DFT results

Sr2PdPt3Zn4 [P-4m2, No. 115] by r2SCAN → ΔHf -0.74 eV per atom